First-principles data

## SrPbZrTiO6 (I-4)
DFT-r2SCAN results
remark: doubtful
harmonic mean of the directional hole effective masses: 1.221 m_0